Simulation summary

With optB86b-vdW, we obtain for Hg1 Li2 Se4 Si1 [I-42m] a conduction-band effective mass of 0.17 m0.

With PBEsol, we obtain for Ga1 O4 Ta1 [C2/m] a conduction-band effective mass of 1.52 m0.